First-principles data

formula  space group  case  functional  remark  result
MoGa4  F-43m, no. 216  -  DFT-r2SCAN  -  crystal density 7.46 g/cm^3; ΔE vs. competing phases 169 meV atom⁻¹; cohesion energy 3.40 eV atom⁻¹; total DOS at the Fermi energy 0.24 per eV per atom
LiMgAuSn  F-43m, no. 216  -  DFT-PBE  -  crystal density 7.53 g/cm^3; cohesion energy 2.71 eV atom⁻¹; total DOS at the Fermi energy 0.34 per eV per atom
Rb2LiIrF6  Fm-3m, no. 225  -  DD-r2SCANH with spin-orbit coupling  -  DD-r2SCANH minimum direct gap minus fundamental gap 0.00 eV
LiYSe2  I41/amd  -  DFT-HSE06  -  computed energy gap 2.38 eV
Ba8Mn13Pd3O40  P2/m  -  DFT-HSE06  -  largest site-resolved magnetic moment 2.68 μB; J_s 0.21 T; energy of the lowest non-ferromagnetic order relative to the ferromagnetic state -37 meV per magnetic atom
perovskite KNiF3  Pm-3m  transition: Néel  r2SCAN+rVV10 fit to orders, mean field  -  Néel temperature in the mean-field approximation from a fit to the energies of magnetic configurations 449 K
NaPF6  R-3, no. 148  -  DFT-HSE06  -  net magnetization 0.00 μ_B/atom
HoMgCu2Zn2  Imm2, no. 44  -  the learned potential PET-OMat, at its own relaxed structure and not DFT's  -  MLIP-relaxed volume 16.53 Å3/atom; MLIP formation energy (MLIP-relaxed structures) -0.273 eV atom⁻¹; ML-potential decomposition energy (negative if stable, all structures relaxed with the same potential) 11 meV atom⁻¹
Ti3FeB5  Cmcm, no. 63  -  DFT-r2SCAN  -  V/N 9.3 Å3/atom
KW2O6  P4/mmm, no. 123  -  DFT-PBEsol  -  net magnetization 0.00 μ_B/atom
Ti5NbWAl  P4mm, no. 99  -  a learned potential, which relaxed it where DFT didn't  -  volume of the structure optimised with an ML potential alone 16.82 Å3/atom; MLFF formation energy at the MLFF-optimized geometry -0.050 eV atom⁻¹; energy relative to competing phases after MLIP-only relaxation 97 meV atom⁻¹
Ni2SiP3  Pm  -  DFT-r2SCAN  -  V/N 13.8 Å3/atom
GeS2  I-42d  -  DFT-PBE  -  net magnetization 0.00 μ_B/atom
KTaB2O6  Pmn21, no. 31  -  DFT-r2SCAN  -  ΔH_f -2.77 eV atom⁻¹
YBeB3  P4/mbm, no. 127  -  DFT-r2SCAN  -  crystal density 3.79 g/cm^3; cohesion energy 5.70 eV atom⁻¹; total DOS at the Fermi energy 0.276 per eV per atom
MnOsF7  P3m1, no. 156  -  r2SCAN with spin-orbit coupling, self-consistent  -  K (self-consistent r2SCAN+SOC) 15.88 MJ/m³; magnetocrystalline anisotropy energy (MAE) per magnetic atom from self-consistent r²SCAN calculations 7.260 meV
YFe2AsN  Cmcm, no. 63  -  DFT-r2SCAN  -  crystal density 6.83 g/cm^3; cohesion energy 5.02 eV atom⁻¹; total DOS at the Fermi energy 0.266 per eV per atom
Sr2NiIrO6  Fm-3m  -  DFT-PBE  -  crystal density 7.00 g/cm^3; ΔE vs. competing phases 32 meV atom⁻¹; cohesion energy 5.02 eV atom⁻¹
Na2OH6F6  P21/c, no. 14  -  r2SCAN+rVV10  -  net magnetization 0.00 μ_B/atom
PbMg2O4  Imma, no. 74  -  DFT-r2SCAN  -  V/N 12.3 Å3/atom
YOCl  R-3m, no. 166  -  DFT-HSE06  -  computed energy gap 5.80 eV
cubic YSn3  -  -  DFT-r2SCAN  -  crystal density 7.14 g/cm^3; ΔE vs. competing phases 82 meV atom⁻¹; cohesion energy 3.87 eV atom⁻¹; total DOS at the Fermi energy 0.60 per eV per atom
AsSeS  P3121  -  DFT-r2SCAN  -  ΔH_f -0.10 eV atom⁻¹
Ca5Pb9MnSi9O33  P-6, no. 174  -  DFT-r2SCAN  the magnetic order is undecided  largest site-resolved magnetic moment 4.28 μB; J_s 0.07 T